DFT results

With transition-state theory on optB88-vdW//r²SCAN+rVV10 (no better than guessing on published processes), we obtain for the initial uptake of bis(cyclopentadienyl)ruthenium with no inhibitor on pristine Ru(0001) vs. pristine amorphous HfO2 (partial pressure of the precursor: 10 Pa) (remark: r2SCAN+rVV10 missed its lab check on sticking probabilities; first steps on ideal surfaces, not a film's selectivity; one patch of a glass that a learned potential made; this approach missed its lab check on selectivity; uptake on Ru(0001) may be too high; uptake on bare HfO2 is rough) a log10(r(Ru(0001))/r(bare HfO2)) at 150 °C of 11.1.